First-principles data

Crystal, Space group, Case, Functional, Remark, Result
MgZn3Hg2Te6, C2, -, GGA-PBEsol, -, me* 0.06 m₀
NiAu2Sn4, C2/m, -, MACE-MPA-0 (machine-learned potential), without LO-TO splitting, maximum zone-center phonon frequency (no LO-TO splitting) 176 1/cm
Co7Ni5, Pmm2, -, MACE-MPA-0 (machine-learned potential), -, frequency of the lowest Γ-point optical mode (negative values denote imaginary frequencies) 109.1 1/cm
Co2Pt3, C2/m, lattice fixed to that of Co2Ni3, r²SCAN, -, "near-Fermi-level density of states (DOS, window half-width ≈ 0.2 eV) 0.732 states/eV per atom; spin polarisation in the vicinity of the Fermi level -26.09 %; max. atomic spin moment ms 1.670 μB"